α-gallium nitride, niobium-for-gallium substitution, charge +1, spin 1/2, about C1 symmetry, nucleus: Nb with 4 N at 1.98 to 2.05 Å, part of the defect and with the most spin by r²SCAN on HSE06 geometries (remark: not checked against measurements) → quadrupole coupling eQVzz/h of ⁹³Nb -61.9 MHz
baddeleyite (zirconia), complex of a niobium-for-zirconium substitution and a nitrogen-for-oxygen substitution, charge +1, spin 1/2, on the O site with 3 Zr at a mean 2.09 Å, about C1 symmetry, nucleus: Nb with 6 O at 1.91 to 2.23 Å and 1 N at 2.02 Å, part of the defect, 2.02 Å from the atom with the most spin by r²SCAN on HSE06 geometries (remark: not checked against measurements; this charge is never the stable one; the sign means little, as η is near 1) → quadrupole coupling eQVzz/h of ⁹³Nb 53.4 MHz
monoclinic hafnium oxide in P2_1/c, #14, complex of a niobium-for-hafnium substitution and a carbon-for-oxygen substitution, charge +2, spin 1/2, on the O site with 3 Hf at a mean 2.08 Å, about C1 symmetry, nucleus: Nb with 6 O at 1.99 to 2.19 Å and 1 C at 2.02 Å, part of the defect, 2.02 Å from the atom with the most spin by DD-PBE0 on HSE06 geometries (remark: not checked against measurements) → quadrupole coupling eQVzz/h of ⁹³Nb 121 MHz